First-principles data

Within DFT (PBE), monoclinic Li5AuO4 (C2/m) is found to have a volume of 10.5 A^3/atom.

orthorhombic BaNiP2 (Cmcm) was studied in DFT (r2SCAN), where its volume equals 31.4 A^3/atom.

Within r2SCAN+U, tetragonal V(P2)(PO4) (P4/n) is found to have a volume of 17.8 A^3/atom.

rhombohedral thorium ditelluride (R-3m) was studied in r2SCAN+rVV10, where its volume equals 40.5 A^3/atom.

Cs2Fe5O9 (P-3m1) was studied in r2SCAN+rVV10, where its volume equals 13.7 A^3/atom.

orthorhombic BaSrSm2Se4S (Cmc21) was studied in DFT (PBE), where its volume equals 30.4 A^3/atom.

orthorhombic Mn2SiP3 (Imm2) was studied in DFT (r2SCAN), where its volume equals 19.6 A^3/atom.

monoclinic BaFe(SO4)2 (C2/m) was studied in r2SCAN+U, where its volume equals 14.2 A^3/atom.

monoclinic strontium triarsenide (C2/m) was studied in r2SCAN+rVV10, where its volume equals 25.0 A^3/atom.

Within r2SCAN+rVV10, orthorhombic Rb2TaAgPo4 (Fddd) is found to have a volume of 39.5 A^3/atom.

cubic TaFe2Ir (F-43m) was studied in DFT (r2SCAN), where its volume equals 14.1 A^3/atom.

tetragonal lithium cesium tungstate (I-4) was studied in DFT (r2SCAN), where its volume equals 22.0 A^3/atom.